BaSrZrSnO6 in F-43m, (311) slab by r²SCAN → surface formation energy 1.6 J/m²
V3AsO in Cmcm, (100) slab by r²SCAN → work function 3.2 eV
MnCrTeO6 in P2_12_12 by r2SCAN+U+rVV10 → maximum magnetic moment on an individual atom 4.12 μ_B, J_s 0.00 T, E(lowest non-FM order) − E(FM) -11 meV per magnetic atom
Pr3GaO6 in Cmc2_1 by HSE (remark: without spin-orbit coupling) → n-type Fermi surface complexity factor N_v*K* from HSE06 1, HSE06 electron effective mass along the lightest direction 0.46 m_0, HSE06 electron effective mass along the heaviest direction 0.51 m_0, smallest HSE06 direct gap between the first and second conduction bands near the band edge 0.75 eV, assured HSE06 conduction-band complexity factor 1, assured HSE06 electron DOS effective mass 0.47 m_0
Dy4Sb3Se in Cmmm, (010) surface by RPBE (remark: on the Dy2SbSe side of (010), next to Dy and Sb, at a higher saddle than the lowest, with the bond at 1.40 Å) → N2 dissociation TS energy (RPBE) 2.694 eV
rock-salt MgS in Fm-3m by HSE → calculated minimum direct band gap 4.86 eV
InAlBi2 in P-4m2 by r2SCAN+rVV10 → average volume per atom 35 Å³ per atom
LiBaSb in P6_3/mmc by r2SCAN+rVV10 → net magnetic moment μ 0.0 Bohr magnetons per atom